DFT results

When an adatom of N on free-standing monolayer 2H-MoSe2 is calculated with HSE06 (remark: the same atoms are lower as another defect; such sites, shapes and spins missed their lab check), the distance from the N atom to its nearest neighbour, Se (charge +1) is 1.74 Å, the height of the N atom above the sheet's outer atomic plane (charge +1) is 0.29 Å, the Bader charge of the N atom (charge +1) is -0.97 e, the net spin moment (charge 0) is 1 μB, the distance from the N atom to its nearest neighbour, Se (charge 0) is 1.76 Å and the height of the N atom above the sheet's outer atomic plane (charge 0) is 0.36 Å.
We ran r²SCAN on a defect pair of an arsenic-for-nitrogen substitution and a native gallium interstitial (As_N–Ga_i) in hexagonal GaN (charge +3, atom: Ga with 3 N at 1.96 to 1.98 Å, 6 Ga at 2.45 to 2.62 Å and 1 As at 2.46 Å, part of the defect) and found that its Bader charge of Ga (ground state) is 1.40 e and its change in the Bader charge of Ga (from the perfect crystal) is -0.21 e.